Relaxed structures from a DFT study of a free-standing (011) film of 3 cation layers cut from antipolar orthorhombic (Pbca) ZrO2; indexed on a 10.1 × 5.3 × 5.1 Å cell, bare

They can include metastable forms, forms that only their symmetry keeps from distorting, and reference structures, such as a clean host or a free molecule. Many lattices were held, and may come from another functional. Learned potentials proposed many of the starting structures, and made any amorphous part.

A film (24 O and 12 Zr atoms), relaxed in r2SCAN+rVV10:
36
Lattice="7.3182 0 0 0 10.0684 0 0 0 19.7" pbc="T T F"
O 3.054 2.938 7.019
O 1.146 5.382 7.745
O 6.297 7.676 7.674
O 5.576 0.823 7.842
Zr 3.569 1.358 8.059
O 1.64 0.604 8.369
Zr 2.636 4.314 8.385
O 3.303 8.386 8.448
O 5.22 4.819 8.691
Zr 6.884 6.116 8.695
Zr 7.19 1.525 8.919
Zr 5.209 8.771 8.913
O 1.181 3.167 9.441
O 3.774 2.699 9.521
Zr 1.953 9.048 9.849
O 3.95 0.202 9.855
O 6.971 9.895 9.978
O 0.846 7.283 10.077
O 3.092 5.264 10.203
O 5.583 7.314 10.217
O 6.12 2.265 10.557
Zr 5.032 4.165 10.579
O 6.953 4.954 10.666
O 1.749 0.658 11.284
Zr 3.645 1.364 11.447
Zr 1.224 3.773 11.514
O 3.013 8.328 11.452
Zr 3.162 6.466 11.777
Zr 6.903 6.908 11.769
O 3.26 3.316 11.924
Zr 6.956 0.66 12.011
O 5.019 5.775 12.223
O 1.363 5.723 12.456
O 7.133 8.712 12.497
O 5.069 0.726 12.624
O 0.404 2.482 12.681

A film (24 O and 12 Zr atoms), relaxed in r2SCAN+rVV10:
36
Lattice="7.3182 0 0 0 10.0684 0 0 0 19.3" pbc="T T F"
O 1.513 0.818 7.038
O 6.831 7.451 6.988
O 1.668 5.432 7.189
O 5.496 0.469 7.352
Zr 3.394 0.658 7.67
O 6.607 3.396 7.733
O 4.948 5.433 7.689
O 3.783 8.307 7.708
Zr 7.26 1.491 8.021
O 3.599 2.569 8.015
Zr 7.19 5.779 8.031
Zr 3.118 6.364 8.089
Zr 5.808 8.58 8.139
Zr 4.945 3.708 8.887
O 1.343 7.024 9.22
O 7.152 9.806 9.318
O 5.915 7.157 9.535
O 3.185 0.092 9.552
O 3.491 5.127 9.746
O 0.765 2.123 9.763
O 6.842 4.771 9.984
O 5.336 1.99 10.08
Zr 1.728 8.744 10.412
Zr 3.556 1.331 11.208
Zr 0.868 3.545 11.161
Zr 6.801 0.743 11.27
Zr 6.735 6.524 11.28
O 3.075 7.608 11.29
O 1.731 0.397 11.612
O 2.892 3.272 11.591
Zr 3.281 5.698 11.627
O 0.067 8.43 11.568
O 1.181 5.504 11.947
O 5.006 0.398 12.11
O 7.164 2.414 12.312
O 5.162 5.853 12.261

A film (24 O and 12 Zr atoms), relaxed in r2SCAN+rVV10:
36
Lattice="7.3182 0 0 0 10.0684 0 0 0 19.5" pbc="T T F"
O 3.449 7.496 6.978
O 1.22 1.086 7.176
O 4.562 0.652 7.605
O 3.427 3.642 7.698
O 6.225 8.576 7.673
Zr 6.738 0.545 7.839
O 5.262 5.548 7.761
O 1.006 5.868 7.785
Zr 2.934 5.88 8.009
Zr 2.766 1.782 8.242
Zr 4.152 8.739 8.298
Zr 6.683 6.712 8.584
O 6.423 2.254 8.935
Zr 5.147 3.838 8.93
O 2.633 7.497 9.413
O 3.002 0.037 9.548
O 0.142 10.026 9.581
O 1.593 2.565 9.746
O 5.082 7.597 9.754
O 6.536 4.991 9.92
O 3.673 5.071 9.951
O 4.042 2.461 10.087
O 0.252 7.288 10.566
Zr 1.53 8.87 10.572
Zr 7.311 1.679 10.916
Zr 2.524 3.705 11.202
Zr 3.91 6.816 11.258
Zr 3.742 0.847 11.491
O 1.417 0.514 11.737
O 5.67 0.837 11.716
Zr 7.256 5.579 11.662
O 0.452 3.542 11.83
O 3.251 8.676 11.802
O 2.114 5.687 11.895
O 5.455 6.117 12.325
O 3.227 2.462 12.522

A film (24 O and 12 Zr atoms), relaxed in r2SCAN+rVV10:
36
Lattice="7.3182 0 0 0 10.0684 0 0 0 19.3" pbc="T T F"
O 6.817 2.465 6.985
O 1.492 5.892 7.041
O 1.652 0.45 7.192
O 5.48 5.555 7.352
O 4.927 0.453 7.685
O 3.768 3.332 7.704
Zr 3.373 5.727 7.669
O 6.59 8.482 7.731
Zr 7.17 0.792 8.03
Zr 7.242 6.575 8.023
O 3.581 7.644 8.003
Zr 3.097 1.388 8.093
Zr 5.796 3.598 8.134
Zr 4.918 8.791 8.872
O 1.326 2.047 9.219
O 7.13 4.825 9.32
O 5.893 2.176 9.532
O 3.16 5.176 9.556
O 3.471 0.143 9.742
O 0.743 7.21 9.767
O 6.819 9.859 9.981
O 5.308 7.082 10.081
Zr 1.709 3.759 10.426
Zr 3.527 6.423 11.207
Zr 0.833 8.633 11.164
Zr 6.707 1.54 11.278
O 3.049 2.615 11.299
Zr 6.771 5.828 11.27
Zr 3.257 0.7 11.628
O 0.039 3.448 11.569
O 1.707 5.485 11.617
O 2.86 8.366 11.594
O 1.152 0.521 11.946
O 4.975 5.488 12.109
O 5.138 0.861 12.26
O 7.135 7.496 12.315
